We ran RPBE at r²SCAN's lattice on the complex formed by the carbon self-interstitial and substitutional arsenic on the silicon site in 4H-silicon carbide (4H polytype, charge 0, Cs symmetry) and found that its C-C bond distance at the defect site is 1.406 angstrom. We ran r²SCAN on the complex formed by the fluorine interstitial and substitutional carbon in diamond-cubic germanium (at the measured lattice, charge -1, C2v symmetry, local vibrational mode: the 3rd highest of 3) (remark: the cell may be too small) and found that its wave number within the harmonic approximation is 493 1/cm, its harmonic frequency calculated in the 64-atom host supercell with one k-point is 475 1/cm and its harmonic frequency with ¹³C substituted for ¹²C at the defect C atom is 475 1/cm. We ran PBEsol on HSE06 geometries on Co on Hf's site in HfZrO4 [Pc] (polar orthorhombic phase, Hf and Zr in alternate (001) planes, charge -2, spin 3/2, about C1 symmetry, nucleus: O with 2 Zr at 1.98 to 2.08 Å and 1 Co at 2.13 Å, 2.13 Å from the atom with the most spin, mean of 2 alike) and found that its isotropic hyperfine interaction with the oxygen-17 nucleus is -11.9 MHz, its anisotropic ¹⁷O hyperfine coupling constant b (A∥ = a + 2b) is -2.98 MHz, its eQV_zz/h at the ¹⁷O nucleus is 1.32 MHz and its N↑ − N↓ in the atom's Voronoi cell is 0.053 electrons. When the reaction Zn-O-H* + AlMe3 → Zn-O-AlMe2* + CH4 (next cycle's ligand exchange; following O-H* + ZnMe2 → O-ZnMe* + CH4 and then O-ZnMe* + H2O → O-Zn(OH)* + CH4; the grafted Zn is bonded to one O and one OH of the surface) on (101)-oriented alpha-cristobalite SiO2 with a silanol number of 4.9 OH/nm2 (all single silanols) (1.63 nm² cell) is calculated with HSE06-D3(BJ)//r²SCAN+rVV10 with a CCSD(T) cluster correction (remark: r2SCAN+rVV10 missed its lab check on barriers), the transition-state energy above the adsorbed reactants is 1.35 eV, the ETS relative to the separated reactants is -0.61 eV and the Ea,rev (from adsorbed products) is 1.49 eV. When H_i near the a-HfO2/a-In2O3 interface (4.9 Å into the amorphous In2O3 from interface 1, bonded to 1 O at charge +1, bonded to 1 In at charge -1, Fermi level at the VBM of amorphous In2O3, against H2 molecules) is calculated with r²SCAN (remark: one site in one model; not checked against measurements), the ΔHf (q = +1) is -2.76 eV and the ΔHf (q = -1) is 3.33 eV. When Ge–Si oxidation by ClO⁻(aq) in SiGe modeled as the GeH3-SiH3 cluster (3 further explicit waters, etchant at 1 mol/L, one-step oxidation) is calculated with PBE0-D3(BJ)/SMD//B3LYP-D4 (remark: this method missed its lab check; only the oxidant's O transfer was searched, and its Cl transfer may be much faster; ωB97M-V's barriers for Ge and SiGe are far above those from measured etch rates), the overall free-energy barrier ΔG‡ (25 °C, largest climb from the reactants or any earlier minimum) is 54.0 kJ/mol and the log10 of the reaction rate per bond in 1/s from the Eyring equation at 25 °C with 1 M etchant is 3.3. When substitutional platinum on the lithium site in LiNbO3-type lithium tantalate is calculated with DD-RSH-CAM (remark: spin-orbit coupling matters here, and is left out; less sure for a partly filled d or f shell; a charge may not be stable; the carriers may be the host's own), the trap level Et − Ev (+4/+5) is 1.22 eV, the trap depth Ec − Et (+4/+5) is 5.33 eV, the trap level Et − Ev (+3/+4) is 1.32 eV and the trap depth Ec − Et (+3/+4) is 5.22 eV. We ran r²SCAN on vacancy-assisted cobalt migration in tetragonal NbAl3 (niobium trialuminide) [I4/mmm] (on Al's site, paired with a vacancy of Al) (remark: not checked against measurements; activation energies built on it missed their lab check) and found that its migration barrier within the (001) plane is 1.28 eV, its upper limit on the migration energy for diffusion in all three dimensions is 1.44 eV and its E_saddle,max (solute hops) − E_min (solute–vacancy pair) is 1.28 eV. We ran r²SCAN on the complex formed by substitutional silicon on the gallium site and substitutional indium on the gallium site in monoclinic gallium oxide (charge +1, on the Ga site with 6 O at 1.94 to 2.07 Å and the Ga site with 4 O at 1.84 to 1.87 Å) and found that its Bader charge on a single O atom at 3.7 Å from the defect centre is -1.31 e, its Bader charge on a single Ga atom at 3.9 Å from the defect centre is 2.00 e, its Bader charge on a single Ga atom at 4.0 Å from the defect centre is 1.92 e, its Bader charge on a single Ga atom at 4.2 Å from the defect centre is 2.00 e and its Bader charge on a single Ga atom at 4.7 Å from the defect centre is 2.00 e. When Sn on Hf's site next to Ta on Hf's site in monoclinic HfO2 [P21/c] (net spin 1 μB at charge -2 and 2 μB at charge -3) is calculated with DD-r²SCAN (remark: the pair isn't bound at some charges; such values missed their lab check), the vertical absorption energy for exciting an electron from the defect at charge -3 to the conduction band is 1.48 eV. When an O atom (bonded to 1 In and 3 Zn; 2.45 Å from the defect) at an O vacancy with one H 3.7 Å away (charge +1; as H on metal; the missing O was bonded to 3 In and 2 Zn; the metals nearest to the vacant site are Zn at 2.2 Å, In at 2.2 Å, In at 2.3 Å, In at 2.5 Å and Zn at 2.5 Å) in amorphous In-Ga-Zn oxide (In:Ga:Zn = 2:1:3) is calculated with LAK on r²SCAN geometries (remark: such values missed their lab check; a learned potential made the glass), the ¹⁷O quadrupole coupling C_Q (eQV_zz/h) is -1.81 MHz. When an In atom (bonded to 5 O; to 6 O without the defect; 2.58 Å from the defect) at an O vacancy (charge 0; the missing O was bonded to 1 In and 3 Zn; nearest metals Zn at 1.6 Å, Zn at 2.1 Å, Zn at 2.3 Å, In at 2.6 Å and Zn at 3.3 Å) in a-InZnO (In:Zn = 1:5) is calculated with r²SCAN (remark: such values missed their lab check, which had only other elements; a learned potential made the glass), the ¹¹⁵In nuclear quadrupole coupling constant (C_Q) is 252 MHz and the quadrupole asymmetry parameter η is 0.50. We ran RPBE//rev-vdW-DF2 on CH2CH2I(ads) on Ir(111) with an initial acetylacetonate coverage of 3.1 per nm² (1.61 nm² cell, acac: acetylacetonate) (remark: the same calculation in rev-vdW-DF2 missed its lab check on clean surfaces; the layer rearranges into a higher form than its reference, and a lower one may exist; an adsorbed state may be short-lived; the layer has a lower arrangement that the search missed; the search may have missed a lower arrangement of the layer) and found that its E_form (ref. CH4(g), HI(g), H2(g)) is 3.07 eV. We ran r²SCAN+rVV10 on polar orthorhombic (Pca21) Hf0.5Zr0.5O2 with Sc on 3.12% of the cation sites and H on 1.56% of the anion sites (stress-free, one quasi-random Zr16Hf15ScO63H cell, uniform polarization reversal with oxygen crossing the cation planes, through Pbcm) and found that its V‡ per cation site is 32.67 Å3 and its calculated bandgap energy (at the transition state) is 4.70 eV. When cleavage of SiH2I2* into SiH2I* + I* on a tetragonal WSi2(112) slab terminated by Si and pre-covered by 9.6 CO per nm² (1.24 nm² cell) is calculated with harmonic transition-state theory on r²SCAN+rVV10//rev-vdW-DF2 (remark: the same calculation in rev-vdW-DF2 missed its lab check on clean surfaces' barriers; the surface itself rearranges; the layer rearranges into a lower form than its reference; an adsorbed state may be short-lived; the layer has a lower arrangement that the search missed; the barrier may be too high, as the path starts above the reactants' lowest state; counts from the reactant's rearranged layer; the top may be too high, as its layer is in a higher form than the reactant's; the search may have missed a lower arrangement of the layer; may include a further rebuilding of the surface; the layer is metastable; only an estimate, as no saddle converged), the log10(k1/s⁻¹), forward step, T = 200 °C is -6.4, the log10(k1/s⁻¹), forward step, T = 300 °C is -2.8, the log10(k1/s⁻¹), forward step, T = 400 °C is -0.4 and the log₁₀(k_−1/s⁻¹), reverse step, per site with θ = 1 for each reacting adsorbate, T = 300 °C is -18.8. When CH3OH* → CH2OH* + H* on Ru(10-15) at a TMM precoverage of 2.2 nm⁻² (1.35 nm² cell, tmm: trimethylenemethane) is calculated with r²SCAN+rVV10//rev-vdW-DF2 (remark: the same calculation in rev-vdW-DF2 missed its lab check on clean surfaces' barriers; the layer rearranges into a lower form than its reference; the layer has a lower arrangement that the search missed; the barrier may be far too high, as the path may not begin at the reactant's lowest pose; counts from the reactant's rearranged layer; the top may be too high, as its layer is in a higher form than the reactant's; the search may have missed a lower arrangement of the layer), the forward barrier Ea,fwd, referenced to the adsorbed reactant is 0.66 eV and the transition-state energy relative to the separately adsorbed products is 1.02 eV. We ran HSE06 on a C atom (bonded to 1 H at 1.08 Å and 3 Si at 1.89 to 2.13 Å; 3.1 Å from the defect's centre; 0.5 Å into the amorphous SiO2 from the interface at the Si face (0001) of 4H-SiC) at interstitial H (charge -1; 0.6 Å into the amorphous SiO2 from the interface at the Si face (0001) of 4H-SiC) in a stack of SiO2/4H-SiC structure with polar interfaces (remark: one small model of the interface; atoms move off their sites) and found that its ground-state intrinsic atomic orbital charge q_IAO of C is -0.94 e. We ran PBEsol ΔSCF on r²SCAN+rVV10 geometries on a Si atom (bonded to H, and to 2 Si and 2 Ti of the surface) of intact adsorbed SiH3 on bare C54-TiSi2(001) (coverage 0.64 per nm²) (remark: not checked against measurements; the thin slab distorts; the surface is metastable, as it has a lower form) and found that its XPS chemical shift of Si 2p3/2 vs. Si bonded to 4 H in SiH4(g) (adsorbate-free surface work function added) is -3.18 eV. When an excess Sb atom in non-crystalline TaN (relaxed from the largest voids, mean over sites) is calculated with RPBE on r²SCAN geometries (remark: the same calculation in r2SCAN missed its lab check; a learned potential made the glass; an estimate, as the glass settled further at some sites; single hops understate the barrier to diffusion), the saddle-point energy of the lowest-barrier hop relative to bulk Sb is 5.08 eV. We ran PBEsol ΔSCF on HSE06 geometries on an O atom (bonded to 2 Si at 1.62 Å with an angle of 132°; 3.2 Å from the defect's centre; 4.8 Å into the amorphous SiO2 from the other interface) at interstitial H (charge -1; 3.8 Å into the amorphous SiO2 from the interface) in a stack of SiO2-covered Si(001) (model #2) (remark: atoms' shifts narrowly missed their lab check; one small model of the interface) and found that its O 1s binding energy shift relative to the average inside the defect-free amorphous SiO2 is -0.51 eV, its initial-state component of the O 1s binding-energy shift, referenced to the average peak position inside the pristine a-SiO2 is -0.50 eV and its O 1s final-state shift, referenced to the mean peak position in the interior of the pristine amorphous SiO2 is -0.01 eV. When the reaction GaCH3(g) + NH2* → NH(GaH(CH3))* (insertion in a surface bond) at a surface In atom on otherwise H-covered InN(0001) (H on three top atoms in four, a neighbouring In bears H, 1.30 nm² cell) is calculated with transition-state theory on r²SCAN+rVV10 (remark: not checked against measurements; its electronic state is in doubt; the path was followed in a higher electronic state; the surface has already gained unpaired spins; the surface rearranged as it relaxed), the log k (base 10, s⁻¹) referenced to the adsorbed state, T = 400 °C is 3.1, the log k (base 10, s⁻¹) referenced to the adsorbed state, T = 550 °C is 5.1 and the log k (base 10, s⁻¹) referenced to the adsorbed state, T = 700 °C is 6.4. We ran harmonic transition-state theory on r²SCAN+rVV10//rev-vdW-DF2 on the reaction Al(CH3)2Cl* → Al(CH3)2* + Cl* on Al-terminated θ-CuAl2(001) precovered with 2.2 dmap per nm² (1.83 nm² cell, dmap: 1-dimethylamino-2-propoxide) (remark: the same calculation in rev-vdW-DF2 missed its lab check on clean surfaces' barriers; the surface itself rearranges; getting through the layer probably has a higher barrier; may be too fast, as any rise to the separated fragments isn't counted) and found that its log10(k1/s⁻¹), forward step, T = 200 °C is 5.3, its log10(k1/s⁻¹), forward step, T = 300 °C is 6.5, its log10(k1/s⁻¹), forward step, T = 400 °C is 7.3 and its log10(reaction probability per collision from the gas) at 300 °C, site blocking by the layer ignored is 0.0. We ran r²SCAN on Pb on Zn's site in zinc-blende ZnSe [F-43m] (in its lowest form at each charge) (remark: not checked against measurements) and found that its trap level Et − Ev (0/+1) is 0.56 eV, its pressure coefficient of ε(+1/0) − EV is 9 meV/GPa and its d(EC − ET)/dp, +1/0 level is 57 meV/GPa. When S_1 on Pt(100) is calculated with transition-state theory on RPBE with r²SCAN+rVV10's prefactor (remark: the same calculation in r2SCAN+rVV10 missed its lab check on barriers), the k_hop per path along the easiest direction (T = 25 °C) is 0.17 s⁻¹, the k_hop per path along the easiest direction (T = 100 °C) is 83 s⁻¹, the k_hop per path along the easiest direction (T = 250 °C) is 97000 s⁻¹ and the k_hop per path along the easiest direction (T = 400 °C) is 4.8e+06 s⁻¹. When a recoiling Te atom in Sb2Te3 (antimony telluride) (tetradymite structure, bonded to 3 Sb, 140-atom cell at 0 K, at r2SCAN+rVV10's lattice, kicked along [0.93 -1 0.07 0.06], 19° from pointing at a bonded neighbour, on a line that passes 1.0 Å from the Sb atom 2.8 Å ahead, one trajectory after a recoil of 18.8 eV) is calculated with r²SCAN molecular dynamics, the potential energy relative to the perfect crystal at 886.4 fs is 6.14 eV. When rock-salt MgO with 4 Al for Mg and 2 Mg vacancies per 16 formula units (lowest arrangement found, stress-free, space group C2/m, pseudocubic axes a ≤ b ≤ c) is calculated with PBEsol on r²SCAN+rVV10 geometries (remark: not checked against measurements), the average Born effective charge of O along the a axis is -1.96 e, the average Z*bb(O) is -1.92 e and the mean cc component of the Born effective charge tensor of O is -1.93 e. When gas-phase ligand exchange between HfI4 and SiH(CH3)3 to form HfHI3 and SiI(CH3)3 is calculated with ωB97X-D3(BJ), the entropy change of the reaction at 298 K and 1 bar is 21.4 J/(mol K) and the change in zero-point energy on reaction is -3.4 kJ/mol. We ran DD-r²SCAN on Au on Ga's site in zinc-blende GaAs [F-43m] (net spin 2 μB at charge 0 and 1 μB at charge -1) (remark: the spin is unsure) and found that its offset ΔQ of the potential energy curve minima for charge states 0 and -1 is 2.49 amu^½ Å and its largest shift in atomic position between the relaxed 0 and -1 charge states is 0.09 angstrom. We ran HSE06 on the hydrogen interstitial in theta-alumina (net spin 0 μB at charge +1 and 1 μB at charge 0) (remark: one charge is never the lowest (negative U)) and found that its trap level Et − Ev (0/+1) is 5.42 eV and its trap depth Ec − Et (0/+1) is 1.16 eV. We ran rev-vdW-DF2//r²SCAN+rVV10 on the reaction Co* + 2 F* + 2 HCl(g) → Co vacancy + CoCl2(g) + 2 HF(g) at a top Co atom (originally bonded to 5 F) on (110) CoF2 (1.25 nm² cell) (remark: r2SCAN+rVV10 missed its lab check on which materials etch; its electronic state is in doubt) and found that its overall reaction energy, normalised to the number of atoms removed is 2.29 eV. When near-surface diffusion of atomic O into the Pd(111) slab (the most weakly bound atom of an adsorbed layer of 10.1 O atoms/nm² (6 per cell), with the others left on the surface, from its most stable site up to 2.15 Å deep to that 2.15 to 4.3 Å deep) is calculated with r²SCAN+rVV10 on rescaled rev-vdW-DF2 geometries (remark: not checked against measurements; a host atom moved far off its site; metastable, as a structure with a displaced host atom lies lower; the saddle leads to a state with another adatom moved; not the effective barrier, as the route passes a lower minimum that would trap the atom), the energy of the saddle point relative to the starting site, without zero-point energy is 1.45 eV. When gaseous YH(OMe)2 (name: hydridodimethoxoyttrium) is calculated with G0W0@ωB97X-D3(BJ)//ωB97X-D3(BJ) (remark: not checked against measurements), the negative of the energy of occupied level 1 relative to vacuum, counted from the highest, degenerate levels grouped is 8.9 eV, the negative of the energy of occupied level 2 relative to vacuum, counted from the highest, degenerate levels grouped is 10.3 eV, the negative of the energy of occupied level 3 relative to vacuum, counted from the highest, degenerate levels grouped is 10.5 eV, the negative of the energy of occupied level 4 relative to vacuum, counted from the highest, degenerate levels grouped is 14.4 eV, the negative of the energy of occupied level 5 relative to vacuum, counted from the highest, degenerate levels grouped is 15.1 eV and the negative of the energy of occupied level 6 relative to vacuum, counted from the highest, degenerate levels grouped is 15.2 eV.